{"compound": "rhombohedral Ag4P3", "space_group": "R-3, No. 148", "method": "r2SCAN+rVV10", "theoretical band gap [eV]": 0.06}
{"compound": "monoclinic Cr16O23", "space_group": "C2, No. 5", "method": "r2SCAN+U", "theoretical band gap [eV]": 1.03}
{"compound": "trigonal arsenic (As)", "space_group": "P-3m1, No. 164", "experimental value": "As (grey amorphous): band gap = 1.2 eV (300 K)", "method": "r2SCAN+rVV10", "theoretical band gap [eV]": 0.00}
{"compound": "triclinic Ag11Mg11Fe3AlO3F39", "space_group": "P1, No. 1", "method": "HSE06", "theoretical band gap [eV]": 2.37}